Within transition-state theory on r2SCAN+rVV10, isopropanol adsorbed on Cu(111) (clean surface) (at a gas pressure of 10 Pa, in a 0.88 nm² simulation cell) is found to have a log10 θ_mol,eq (fractional, non-reactive) at 250 °C of -5.8. Within RPBE//r2SCAN+rVV10, the reaction HF(g) → HF(surface, split or whole) on fluorinated wurtzite ZnO(0001), with 5.6 bridging F per nm², after adsorbing 5.5 HF per nm² (1.08 nm² cell) (remark: not checked against measurements; a rebuilt layer, which a real surface needn't reach; the polar slab has an unscreened field) is found to have an average reaction energy from zero to this coverage of -1.05 eV and a mean energy change of the reaction on going from 3.7 nm⁻² to this coverage of -1.17 eV. An ordered monolayer of the carboxylic acid C13H26O2 (R-COOH → RCOO* + ½ H2, R = dodecyl) on adsorbate-free Mo(110) surface (4.77 molecules/nm², 1 per cell) was studied in rev-vdW-DF2 (remark: this kind of calculation missed its lab check; a carboxylate has bent over, and binds through its carbon too), where its SAM thickness (uncoated surface's top atom to molecules' top atom, H atoms excluded) equals 14.4 Å. LiRhAl2 (space group Fm-3m) was studied in TASK (remark: not checked against measurements), where its combined area of the spin-up and spin-down Fermi surfaces equals 36.5 Å⁻², its average Fermi velocity equals 9.91 ×10⁵ m/s and its Fermi-level DOS per atom equals 0.324 states/(eV atom).